## intermediate in the gas-phase exchange of ligands between HfI4 and TiCl4 to give HfClI3 and TiCl3I, on the singlet surface, new bonds made with the old ones still present
ωB97X-D3(BJ) results
hafnium–iodine distance for the bond that the reaction cleaves: 2.85 angstrom
Hf-I Mayer bond order (bond broken by the reaction): 0.61
titanium–chlorine distance for the bond that the reaction cleaves: 2.49 angstrom
Ti-Cl Mayer bond order (bond broken by the reaction): 0.57
d(Hf–Cl) for the bond formed by the reaction: 2.51 angstrom
Hf-Cl Mayer bond order (bond formed by the reaction): 0.61

## the transition state of the gas-phase silylation HfI4 + SiH2Cl2 → Hf(SiHCl2)I3 + HI, singlet path
ωB97X-D3(BJ) results
interatomic distance R(Hf-I) of the cleaving bond: 2.99 angstrom
breaking-bond Hf-I MBO: 0.49
interatomic distance R(H-Si) of the cleaving bond: 2.27 angstrom
breaking-bond H-Si MBO: 0.08
r(Hf–Si) for the bond being formed: 2.71 angstrom
Mayer bond order (MBO) of the Hf–Si bond being formed: 0.69